Within DFT-r2SCAN, monoclinic NbSe2Br2 in C2/m (element: Se) is found to have a mean Se 3d5/2 core-level shift due to screening of 0.65 eV. YbIn2Se4 in Cccm was studied in DFT-r2SCAN, where its mean Se 3d5/2 core-level shift due to screening equals 0.35 eV. monoclinic In2HSe3I in Cm (element: Se) was studied in DFT-r2SCAN, where its mean Se 3d5/2 core-level shift due to screening equals 0.77 eV.